First-principles data

B2 NiMn (space group Pm-3m), +1.6% uniaxial strain along [110], other dimensions held by HSEsol → lowest ω<sub>opt</sub>(Γ) (< 0 if imaginary) 250.7 1/cm
Sn<sub>2</sub>ZrS<sub>3</sub>Se<sub>3</sub> (space group P3m1, No. 156) by GW (G0W0@r2SCAN) → theoretical minimum direct band gap 1.667 eV
GaAl (space group P-6m2, No. 187) by r²SCAN (remark: doubtful) → mean Fermi speed 15.86 10⁵ m/s
Zn2Ga3AlO8 (space group R-3m), +1.5% biaxial strain in the (0001) plane by HSE → theoretical E<sub>gap</sub> 4.57 eV